Simulation summary

When Al(CH2CHCH2)(N(CH3)2)2 adsorbed on Al/Co-terminated CoAl(110) is calculated with optB88-vdW//rev-vdW-DF2 (remark: the same calculation in rev-vdW-DF2 missed its lab check on binding energies; the program warned about an electronic state), the harmonic-oscillator adsorption free energy at 10 Pa, 200 °C is -1.58 eV, the harmonic-oscillator adsorption free energy at 10 Pa, 300 °C is -1.20 eV and the harmonic-oscillator adsorption free energy at 10 Pa, 400 °C is -0.83 eV.
When the aqueous cleavage of the Si-N bond of SiH(NH2)2-NHSiH3 (a cluster model of hydrogen-rich nitride or polysilazane) by H3PO4 (3 further explicit waters, etchant at 1 mol/L, associative path) is calculated with ωB97M-V/C-PCM//B3LYP-D4 (remark: this method missed its lab check; probably overstates the barrier, as another protonated group would leave first; ωB97M-V's Si-N barriers are far below those from measured etch rates), the Gibbs free energy barrier at 25 °C (largest rise from the reactants or any preceding minimum) is 29.9 kJ/mol and the log₁₀(k_TST/s⁻¹) per bond (25 °C, [etchant] = 1 M) is 7.5.
We ran r2SCAN on Ca/Sn co-substituted wurtzite AlN with cation-site fractions of 12.5% Ca and 12.5% Sn (zero pressure, one Al36Ca6Sn6N48 SQS) (remark: not checked against measurements) and found that its a lattice parameter is 3.242 Å and its cell length c is 5.156 Å.
When an N atom (bonded to 2 C, and to Si of the surface) of intact adsorbed pyridine on dried a-SiO2 with strained, exposed Si atoms and 1.4 free OH groups per nm² (adsorbed at an areal density of 0.69/nm²) is calculated with r2SCAN ΔSCF on r2SCAN+rVV10 geometries (remark: its lab check passed, but had no case like this; one small patch, and a learned potential made the glass; the surface is metastable, as it has a lower form), the N 1s core-level binding energy (CLBE, from the surface's pre-adsorption vacuum level, aligned to one measured peak) is 407.01 eV.
We ran ωB97M-V//ωB97X-D3(BJ) on gaseous Ta(vinyl)Cl3 (name: trichloro(vinyl)tantalum) (remark: not checked against measurements) and found that its adiabatic ionization energy is 6.88 eV.
We ran r2SCAN on a Be_C center in diamond (C) (energetically preferred configuration in each charge state) (remark: the spin is unsure) and found that its (0/1-) thermodynamic transition level above the valence band edge is 0.72 eV, its pressure dependence of the (0/-1) level above E_V, d(E_T − E_V)/dP is -1 meV/GPa and its pressure coefficient of the (0/-1) transition level relative to the conduction band, as depth below the CBM is 6 meV/GPa.
We ran ωB97X-D3(BJ) on gaseous TaCl4(OCH2CF3)⁺ (doublet, rearranged, cation of: tetrachloro(2,2,2-trifluoroethoxo)tantalum) and found that its zero-point energy is 1.467 eV.
We ran B2GP-PLYP-D3(BJ)//ωB97X-D3(BJ) on the gas-phase dissociative electron attachment e⁻ + BCl(NEt2) → BCl + NEt2⁻ (remark: not checked against measurements) and found that its thermodynamic energy threshold E_thr at 0 K is 3.09 eV.
We ran PBE0-D3(BJ)//ωB97X-D3(BJ) on the gas-phase oxidative addition Pt(CH3)2 + H2O → PtH(CH3)2(OH) (remark: the same calculation in ωB97M-V missed its lab check on activation energies) and found that its activation enthalpy ΔH‡ at 298 K for the singlet pathway from isolated reactants is 68.9 kJ/mol.
We ran LDA on r2SCAN+rVV10 geometries on the head-to-tail 90° domain wall on (101) in polar orthorhombic (Pca21) HfO2 (a twin that exchanges a and c, by the operation (c,b,a)) (remark: not checked against measurements) and found that its wall energy is 414.6 mJ/m² and its energy barrier for collective wall migration by one step (O remains in its cation tetrahedron) is 201.8 mJ/m².
We ran HSE06 (relaxed in HSE06) on Cl_O in amorphous In-Ga-Zn-O (In:Ga:Zn = 3:2:1) (remark: a learned potential made the glass; not checked against measurements; some of its traps are shallow in r2SCAN, and may ionise in a larger cell) and found that its standard deviation of the (+1/-1) charge transition level over sites is 0.34 eV.
When titanium diffusing by the vacancy mechanism in MoN (space group Pnma) (replacing molybdenum, paired with a molybdenum vacancy, with b < c < a) is calculated with r2SCAN, the q_Bader(Ti) at the transition state is 1.78 e, the transition-state titanium magnetic moment is 0.02 μ_B, the defect relaxation volume in the saddle-point configuration is -2.5 Å^3 and the shortest Ti-N interatomic distance at the saddle point is 1.99 Å.
When TiAl3-type Pd3Ta is calculated with PBEsol + Boltzmann transport (remark: the same calculation in r2SCAN missed its lab check), the electron-phonon resistivity at 295 K along [100] is 8.70 uOhm cm, the ρ_ph along the c axis at 295 K is 11.7 uOhm cm and the ρ_ph,avg at 295 K (average over directions) is 9.50 uOhm cm.
We ran ωB97X-D3(BJ) on the reactant complex of the gas-phase silylation Ti(N(CH3)2)4 + SiH4 → Ti(N(CH3)2)3(SiH3) + HN(CH3)2 (singlet) and found that its Ti–N distance (bond broken in the reaction) is 1.90 Å, its Mayer bond order of the Ti–N bond broken in the reaction is 0.94, its H–Si distance (bond broken in the reaction) is 1.48 Å, its Mayer bond order of the H–Si bond broken in the reaction is 0.94, its distance between the Ti and Si atoms that become bonded in the reaction is 4.15 Å and its Mayer bond order for the titanium–silicon bond established in the course of the reaction is 0.03.
We ran optB88-vdW//PBE0-D3(BJ) on the gas-phase reaction SiH3OH → SiH2OH + H (remark: not checked against measurements) and found that its enthalpy change for the reaction at 298 K is 374.6 kJ/mol.
We ran DD-r2SCAN on a N_O center in beta-Ga2O3 (O sublattice position coordinated by 3 Ga atoms, mean separation 1.91 Å, total spin magnetization 1 μB (charge state +2), 0 μB (charge state +1), metastable state of the +1 defect) (remark: such values missed their lab check) and found that its free-to-bound emission linewidth at 0 K (electron capture in charge state +2) is 0.52 eV.
We ran PBEsol on r2SCAN geometries on glide on (111) with slip vector 1/2[1-10] in PbSe (space group Fm-3m) (remark: not checked against measurements; the crystal is soft or unstable, so it depends on the cell's height) and found that its unstable stacking-fault energy, relaxed only along the normal is 587 mJ/m².
We ran rev-vdW-DF2 on r2SCAN+rVV10 geometries on the reaction Hf-O + H2 → Hf-H + H-O of one molecule with one Hf-O bond in amorphous HfSiO4 (at one 2.1 Å bond picked for a low transition state, with the attacked Hf bonded to 5 O, and the leaving O to 3 Hf at angles of 97° and 108° to the bond) (remark: the same calculation in r2SCAN+rVV10 missed its lab check on reaction energies; a learned potential made the glass; the search is unsure in glasses with a metal; the attacked bond doesn't fully break) and found that its Δ_rE relative to the infinitely separated molecule and glass, negative if exoergic is 0.95 eV.
We ran DD-PBE0 on r2SCAN geometries on Cd interstitial in a-SiO2 (average of the lowest-energy sites of the cells) (remark: not checked against measurements; a learned potential made the glass) and found that its (2+/1+) thermodynamic transition level above the valence band edge is 4.71 eV and its (1+/0) thermodynamic transition level above the valence band edge is 5.25 eV.
We ran ωB97X-D3(BJ) on gaseous AlCl3(PH3) (name: trichloro(phosphine)aluminium) and found that its zero-point energy is 0.887 eV, its harmonic wavenumber of the lowest-frequency vibration is 65 cm^-1 and its harmonic wavenumber of the highest-frequency mode is 2549 cm^-1.
We ran r2SCAN+rVV10 on (cyclopentadienyl)trimethoxohafnium adsorbed on a full inhibitor layer of (dimethylamino)trimethylsilane (bound by SiMe3(NMe2) → SiC5H14N* + ½ H2; 1.9 per nm²) on bare ruthenium(0001) (1.57 nm² periodic slab model) and found that its smallest separation between an Hf atom of the molecule and an H atom of an inhibitor is 3.34 Å, its h(Hf) of the precursor above the uppermost heavy atom of the unperturbed layer is 1.4 Å and its net QTAIM (Bader) charge of the adsorbed species is -0.01 e.
When gaseous ScCp (name: (cyclopentadienyl)scandium) is calculated with ωB97M-V//ωB97X-D3(BJ), the Sc 4s character of the orbital vacated on vertical ionization is 86 %, the weight of the vertical-ionisation hole orbital outside the span of the occupied free-atom shells is 10 % and the rms radius of the orbital vacated by ionization without geometry relaxation is 2.1 Å.
We ran binary-encounter-Bethe (BEB) theory on Hartree-Fock orbitals with an ωB97M-V threshold on gaseous SiCl3(OCH2CF3) (name: trichloro(2,2,2-trifluoroethoxy)silane) (remark: not checked against measurements) and found that its total electron ionization cross section at 100 eV is 17.6 Å², its total electron ionization cross section at 200 eV is 14.8 Å², its total electron ionization cross section at 500 eV is 9.12 Å² and its total electron ionization cross section at 1000 eV is 5.65 Å².
We ran r2SCAN+rVV10 on the reaction Mo(NtBu)2(NMe2)2 → Mo(NtBu)2(NMe2)* + NMe2* (Mo(NtBu)2(NMe2)2 = bis(tert-butylimido)bis(dimethylamido)molybdenum) on bare TiN(100) (1.78 nm² cell) and found that its q_Bader of the reacting Ti atom at the transition state is 1.91 e, its q_Bader of the reacting Mo atom at the transition state is 1.49 e and its q_Bader of the reacting N atom at the transition state is -1.20 e.
When the gas-phase reaction AlH2Br → AlH2 + Br is calculated with CCSD(T)//PBE0-D3(BJ) (remark: not checked against measurements), the reaction enthalpy for bond cleavage at 298 K is 432.3 kJ/mol.
When the gas-phase dissociative ionization e⁻ + RhCp(CO)(PF3) → RhCp(CO) + PF3⁺ + 2 e⁻ is calculated with r2SCAN-D4//ωB97X-D3(BJ) (remark: not checked against measurements; a ground state's spin is unsure), the thermodynamic energy threshold E_thr at 0 K is 13.60 eV.
We ran r2SCAN+rVV10 on one W atom on free-standing monolayer 1H-MoTe2 with one Te vacancy in the upper face (remark: not checked against measurements; from below, a trap on the path costs more to leave; assumes that the spin changes freely) and found that its penetration barrier from above, relative to the landing site is 4.52 eV and its through-sheet diffusion barrier from below, starting at the landing site is 0.12 eV.
When the (B_Mg–B_Mg) defect complex in MgO (space group Fm-3m) (charge 0, C2 symmetry, local vibrational mode: the 6th highest of 6) is calculated with r2SCAN (remark: the structure may be metastable in r2SCAN; may lie within the host's longitudinal optical band), the fractional contribution to the mode kinetic energy from a Mg neighbour 2.52 Å away from the B of the defect is 0.02, the fractional contribution to the kinetic energy of the mode from one oxygen atom located 1.60 Å from the defect boron is 0.02 and the angle between ⟨110⟩ and the displacement of the other of the two B atoms in the defect is 1 degrees.
When [CdCl2(H2O)4] dissolved in water (octahedral, S = 0) is calculated with B3LYP-D4/C-PCM with 12 explicit outer waters, the ⟨d(Cd–Cl)⟩ is 2.648 Å, the average Cd–O distance to the coordinated water molecules is 2.388 Å, the number of H-bonds donated by the solute to the outer waters is 8 and the hydrogen-bond number N_HB (donor: outer waters, acceptor: solute) is 8.
We ran r2SCAN on Mn replacing Ti at the I_2 fault, (0001) plane, in Ti (space group P6_3/mmc) (remark: this method probably overstates the magnetism) and found that its shortest interatomic distance from Mn at the site adjacent to the fault plane (closest site) is 2.88 Å, its Mn nearest-neighbour distance far from the fault plane is 2.849 Å and its relaxation volume far from the fault is -2.6 Å^3.
We ran ωB97M-V//ωB97X-D3(BJ) on gaseous AsH(NH2) (name: amidohydridoarsenic) and found that its energy of the relaxed cation relative to the cation at the neutral geometry is -0.29 eV and its anion relaxation energy (E_relaxed − E_neutral geometry) is -0.50 eV.
When the reaction Ru(tmm)(CO)3 → Ru(tmm)(CO)2* + CO (Ru(tmm)(CO)3 = tricarbonyl(trimethylenemethane)ruthenium) on disordered RuO2/Ru(0001) with 3.8 OH nm⁻², a stand-in for ruthenium's native oxide (1.57 nm² periodic slab model) is calculated with r2SCAN+rVV10 (remark: this method missed its lab check on barriers; one patch of a glass that a learned potential made; other bonds change too), the apparent activation energy relative to the separated reactants is 0.32 eV.